Formula & Space group & Functional & Remark & Result \\
\hline
TaWGe2Si2 & C2/m & HISS & - & calculated band gap 0.00 eV \\
InCu$_{2}$PSe$_{4}$ & I-42m, no. 121 & PBEsol & doubtful: the gap is so narrow that the bands may be crossed or inverted & calculated lowest direct band-gap energy E$_{dir}$ 0.302 eV \\
Ta6Cd3Ag & Amm2 & PBEsol & - & density of electronic states g(E) within roughly 0.4 eV on either side of the Fermi level 0.554 states/eV per atom \\
Cs$_{2}$AcLaSeS$_{3}$ & Pm, no. 6 & r2SCAN & - & maximum zone-centre phonon frequency ω$_{max}$ of the modelled cell 235.3 1/cm; mixing energy relative to Cs$_{2}$AcLaS$_{4}$ and Cs$_{2}$AcLaSe$_{4}$ in the P2/m structure 1.383 meV/atom \\
Pb$_{2}$Cd$_{2}$S$_{3}$Te & Pm, no. 6 & HSE06 & - & volume per atom 30.6 Å^3/atom \\
Au$_{6}$LiAg & Cmmm, no. 65 & vdW-DF-cx & - & volume per atom 17.0 Å^3/atom \\
BaSrPd2Ga2Sn4 & Amm2 & PET-OMat-S (machine-learned potential) & without LO-TO splitting & highest phonon wavenumber at q = 0 (without LO–TO splitting) 190 1/cm \\
Mg2CdZn2O5 & R3m & BEEF-vdW & - & reciprocal of the direction-averaged inverse hole effective mass 0.703 m_e \\